{"compound": "shcherbinaite (V2O5)", "system": "(100)-oriented surface, 7.1 Å slab", "method": "HSE06 hybrid DFT", "electron affinity [eV]": 5.12, "observed": "V2O5 (Pmmn): electron affinity = 6.46 eV"}
{"compound": "Ag2MgSiS4", "space_group": "I-42m", "system": "(100)-oriented surface, 8.2 Å slab", "method": "GGA-PBEsol", "electron affinity [eV]": 4.90}
{"compound": "Al2AsBi", "space_group": "I-42d", "system": "(110)-oriented surface, 10.6 Å slab", "method": "HSE06 hybrid DFT", "electron affinity [eV]": 4.18}
{"compound": "Pt3TeS4Se", "space_group": "R3", "system": "sheet, 2 layers", "method": "r²SCAN+D3(BJ)", "remark": "doubtful", "electron affinity [eV]": 4.11}